DFT results

Formula; Space group; Case; measured; Theory; Result
SrMg40Zn7N32; Imm2; -; -; r2SCANh; V/N 12 Å³/atom
CaFe2O4-type MgAl2O4; -; -; MgAl2O4 (spinel, Fd-3m): formation enthalpy = -2299.3 kJ/mol (298 K); r2SCAN meta-GGA; E_form -3.2 eV/atom
orthorhombic perovskite PbZrO3; Pbam; neutral point defect V_O; -; r2SCAN meta-GGA; change in net magnetic moment per vacancy 0.00 μB
GaSb3O6; Cmc2_1; (010) face; -; r2SCAN meta-GGA; ionization potential 6.4 eV
Sc6Cu2In; Immm; -; -; r2SCAN meta-GGA; calculated band-gap energy 0.0 eV
BaAu2F8; I-4; -; -; r2SCAN meta-GGA; "shear modulus G 8 GPa; Young's modulus 22 GPa"
stannite Cu2CdSiTe4; I-42m; -; -; r2SCAN with spin-orbit coupling; ΔE_valley (VBM, r2SCAN) 0.000 meV
alpha-Sr2VO4; I4/mmm; u: 4.7, j: 0.48, bands: r2scan, kelvin: 600; -; r2SCAN+DMFT on the frontier bands at 600 K with U = 4.7 eV and J = 0.48 eV; instantaneous local magnetic moment along one axis from DMFT on the frontier bands 1 μB
Ti(CO3)2; P2_1/c; -; -; DD-r2SCANH; calculated band-gap energy 4.7 eV
α-Sb2Te3; -; -; -; r2SCAN+D4; calculated direct gap Eg^dir 0.36 eV
MgGa3As3Te; R3m; -; -; r2SCAN+rVV10; "shear modulus G 32 GPa; Young's modulus 81 GPa"
TlMnTeO6; P312; -; -; r2SCAN meta-GGA; V/N 13 Å³/atom